Simulation summary

r2SCAN+rVV10 gives Rb3TlO3 [P21/c, No. 14] a shear modulus of 10 GPa and a Young's modulus of 27 GPa.
r2SCAN meta-GGA predicts that YAlC [Cmcm] (wavelength: 1550, thickness: 10) has a least plasma energy over polarisations of 2.32 eV, a ratio of the second-greatest to the greatest of the three principal plasma energies of 0.74, a reflectance at 1550 nm of 50 %, a plasmonic quality −ε1/ε2 at 1550 nm of 0.00, a lightness L* of 70 and a redness a* of 1.
r2SCAN, with independent particles gives Zr6CN3 [R3] (gap: HSE06, wavelength: 248, period: 100, width: 30, height: 300) a film's refractive index n at 248 nm of 2.51 and a film's extinction coefficient k at 248 nm of 1.79.
r2SCAN meta-GGA gives Fe2Co3Ga [P-62m, No. 189] a net moment of 1.72 μB/atom.
r2SCAN, with independent particles predicts that YPd2Si [Pnma] has a film's extinction coefficient k at 248 nm of 1.84 and a film's refractive index n at 248 nm of 1.95.
HSE06 with spin-orbit coupling predicts that Ca2Hf7O16 [R-3, No. 148] has a theoretical band gap of 5.97 eV.
r2SCAN, for the best-conducting or the mean polarisation predicts that Ca7Sb3O2 [Cmmm, No. 65] (remark: above a zero of ε1 at 1.21 eV that is too damped to count) has an energy of the lowest plasmon for the best-conducting or the mean polarisation of 9.15 eV.
r2SCAN+rVV10 predicts that Ba2BiInO6 [Fm-3m, No. 225] has a shear modulus of 83 GPa and a Young's modulus of 207 GPa.